* (2×1)-reconstructed Ge(100) surface with one OH/H pair on every dimer and all OH on the same side of the row, etch step (*Ge)2(*GeH)Ge(OH) + HF(g) → (*Ge)2GeF(OH) + *GeH2 (HF breaking the Ge-Ge dimer bond), at the Ge coordinated before reaction to one O (1.80 Å) and three Ge (2.44, 2.45, 2.51 Å), the 2.51 Å bond breaking, 1.28 nm² cell: r2SCAN+rVV10 Ge-F distance at the transition state (a bond that the reaction forms) 2.37 Å, Ge-H distance at the transition state (a bond that the reaction forms) 2.08 Å, scissile F–H bond length in the transition structure 1.00 angstrom, TS bond distance of the Ge–Ge bond cleaved in the reaction 3.45 angstrom